DFT results

Task: estimate the HSE06 hybrid DFT result for Mg on Hf's site next to Sc on Hf's site in HfO2 in Pca21.
Answer: total magnetization for charge state q = 0 1 μB, total magnetization for charge state q = -1 0 μB and total magnetization for charge state q = -3 0 μB